DFT results

[ωB97M-V//ωB97X-D3(BJ)] gas-phase dissociation NbF4(NHtBu)⁺ → NbF4 + NHtBu⁺ (rearranged) (remark: not checked against measurements; the ion is at best metastable): dissociation energy at 0 K = -0.83 eV
[r²SCAN with a full core hole] In-Ga-Zn oxide (amorphous, 3:1:1 metal atomic ratio), O atom (neighbours Zn at 1.89 Å (which has 4 O), In at 2.19 Å (6 O), In at 2.21 Å (5 O), In at 2.27 Å (5 O); 3.0 Å from the defect) at an O vacancy (charge 0; the missing O was bonded to 3 In and 1 Zn; nearest metals In at 2.0 Å, In at 2.1 Å, Zn at 2.5 Å, In at 2.7 Å and Zn at 2.9 Å), convolved with a 1 eV broadening function, energies calibrated on the observed peak of ZnO (remark: such values missed their lab check; a learned potential made the glass; it may ionize in a larger cell): onset of the O K-edge absorption (where the cross-section reaches 0.25 Mb) = 531.37 eV, centroid of the O K-edge absorption (over 528 to 548 eV) = 537.86 eV, peak energy of the O K-edge absorption (1st of 2 peaks) = 533.8 eV, peak energy of the O K-edge absorption (2nd of 2 peaks) = 538.1 eV
[r²SCAN] O interstitial at the asymmetric Σ27 (1 -4 1)/(-11 -4 5) grain boundary in fcc Ir (35.4° misorientation), 123 sites prescreened with a machine-learned potential, this one at rank 3 from the most stable, 1.06 solute atoms per square nanometre (remark: not checked against measurements; the solute changed the boundary's structure): segregation energy from its most stable site in bulk Ir (negative if bound) = -2.33 eV
[DD-RSH-CAM] Pb2ZrTiO6 (R3m, #160), silver-for-lead substitution, lattice site of multiplicity 3 and Wyckoff letter a, bonded to 9 O, bond lengths averaging 2.77 Å (remark: a charge may not be stable; this method missed its lab check on levels): zero phonon line (hole capture at charge -2) = 3.34 eV, relaxation energy (hole capture at charge -2) = 1.01 eV, mean phonon energy (hole capture at charge -2) = 80 meV, classical barrier to nonradiative capture (hole capture at charge -2) = 1.34 eV, emission peak if radiative (hole capture at charge -2) = 2.33 eV, emission width at 300 K (hole capture at charge -2) = 0.70 eV
[r²SCAN] amorphous form of In2O3, In atom (bonded to 6 O; 3.37 Å from the defect) at interstitial H (charge +1; as a hydroxyl; nearest metals In at 2.5 Å, In at 2.6 Å, In at 2.6 Å, In at 3.0 Å and In at 3.4 Å) (remark: such values missed their lab check, which had only other elements; a learned potential made the glass; the sign means little, as η is near 1): quadrupole coupling C_Q of ¹¹⁵In = 125 MHz, field-gradient asymmetry η = 0.95
[ωB97X-D3(BJ)] the gas-phase protolysis Pt(MeCp)(CH3)3 + CH3CH2OH → Pt(CH3CH2O)(CH3)3 + MeCpH, MeCpH: 1-methylcyclopentadiene: Pt-C distance (reacting bond in the first reactant) = 2.31 Å, Pt-C Mayer bond order (reacting bond in the first reactant) = 1.36, Hirshfeld charge on the Pt in the first reactant = 0.49 e, H-O distance (reacting bond in the second reactant) = 0.96 Å, H-O Mayer bond order (reacting bond in the second reactant) = 0.98
[HSE] HfZrO4 (Pc, #7), defect pair of an interstitial hydrogen atom and a tantalum-for-hafnium substitution, spin-polarized, total moment 0 μB at charge state +2 and 1 μB at charge state +1 (remark: one charge is never the lowest (negative U); the pair isn't bound at some charges; the host also self-traps holes; such energies were too low in their lab check): vertical emission energy if radiative (hole capture at charge +1) = 3.52 eV, vertical photoionization energy (hole release from charge +2) = 5.32 eV
[r²SCAN+rVV10 with HSE06 band edges + a hydrogenic model with r²SCAN's band mass] CdTe, lithium-for-cadmium substitution (remark: spin-orbit coupling matters here, and is left out; this method missed its lab check): transition level above valence band (0/-1) = 0.07 eV, transition level below conduction band (0/-1) = 1.50 eV [experiment: CdTe (F-43m): defect level above the valence band = 0.05 eV (for Li, acceptor, substitutional on Cd site), defect level above the valence band = 0.058 eV (for Li, acceptor)]
[HSE06 on r²SCAN+rVV10 geometries] polar orthorhombic (Pca21) Hf0.5Zr0.5O2 with Er on 6.25% of the cation sites and compensating vacancies on 1.56% of the O sites, (001) film, 0% biaxial strain, one Hf15Zr15Er2O63 SQS, lowest-barrier unconstrained switching path found, 32 f.u. (remark: 4f levels left out): theoretical band gap (at the transition state) = 5.22 eV
[r²SCAN+rVV10] hydroxylated monoclinic ZrO2(-111), with 4.5 bridging OH per nm², surface Zr atom (bonded to 6 O, and to P of the adsorbate; 1.6 Å below the adsorbate-free surface's top heavy atom) beside intact adsorbed PH3, coverage 0.75 per nm²: shortest bond length Zr-O = 2.02 Å, longest bond length Zr-O = 2.33 Å, bond length Zr-P (to the adsorbate) = 2.95 Å
[r²SCAN] TaB2 (P6/mmm, #191), interstitial oxygen atom, ground-state configuration, O adjacent to 2 B (remark: the real crystal is probably full of vacancies, unlike this ideal one): Bader charge of O = -1.68 e, Bader volume of O = 8.1 Å³
[HSE06-D3(BJ)//r²SCAN+rVV10] bare rutile SnO2(110), etch step *OH + *OH → *O + H2O(g) (H2O forming from OH and a neighbouring OH; once the site has reacted with 2 HF), 1.29 nm² cell (remark: sensitive to the slab's thickness; the initial surface may have a lower form): theoretical gap of the thin slab with its surface states (before the step) = 2.45 eV, highest occupied level of the slab (before the step, relative to vacuum) = -8.78 eV, lowest unoccupied level of the slab (before the step, relative to vacuum) = -6.32 eV